Calculated properties

r²SCAN+rVV10 gives MoCl5 adsorbed on a full inhibitor layer of aniline (bound by aniline + OH* → C6H6N* + H2O; 4.9 per nm²), less one molecule per cell, on hydroxylated (0001) face of hexagonal wurtzite ZnO with OH in bridging positions at 5.6 groups per nm² (1.44 nm² supercell) (remark: the adsorbed precursor is ionized, so this holds only at about one per cell; the polar slab has an unscreened field) a shortest distance from the molecule's Cl to an inhibitor's H of 2.72 Å, an elevation of the precursor's Mo above the highest non-hydrogen atom of the undisturbed layer of 1.7 Å and an adsorbate net charge from Bader analysis of -0.56 e.
r²SCAN+rVV10 predicts that trichloro(cyclopentadienyl)hafnium adsorbed on a full inhibitor layer of (dimethylamino)trimethylsilane (bound by SiMe3(NMe2) → SiC5H14N* + ½ H2; 2.0 per nm²) on bare tungsten(110) (1.48 nm² supercell) has a shortest distance from the molecule's Cl to an inhibitor's H of 2.84 Å, an elevation of the precursor's Hf above the highest non-hydrogen atom of the undisturbed layer of 2.4 Å and an adsorbate net charge from Bader analysis of -0.01 e.
r²SCAN+rVV10 gives MoO2Cl2 adsorbed on a full inhibitor layer of phenylphosphonic acid (bound by PhPO3H2 + OH* → PC6H6O3* + H2O; 3.4 per nm²) on amorphous SiO2 with 4.1 OH per nm² (1.45 nm² cell) (remark: one patch of a glass that a learned potential made; the slab has a lower form) a shortest distance from the molecule's Cl to an inhibitor's H of 2.03 Å, a shortest distance from the molecule's Mo to an inhibitor's O of 2.07 Å, an elevation of the precursor's Mo above the highest non-hydrogen atom of the undisturbed layer of -1.6 Å and an adsorbate net charge from Bader analysis of -0.15 e.
r²SCAN+rVV10 predicts that HfCl4 adsorbed on a full inhibitor layer of butylphosphonic acid (bound by BuPO3H2 → PC4H10O3* + ½ H2; 5.2 per nm²), less one molecule per cell, on uncovered cubic TaN(100) in a distorted form (1.54 nm² supercell) (remark: the adsorbed precursor has a lower state, perhaps behind a barrier; the ideal slab's distortion is peculiar to this cell; the reference layer relaxed to a lower form) has a shortest distance from the molecule's Cl to an inhibitor's H of 2.59 Å, an elevation of the precursor's Hf above the highest non-hydrogen atom of the undisturbed layer of 0.6 Å and an adsorbate net charge from Bader analysis of -0.09 e.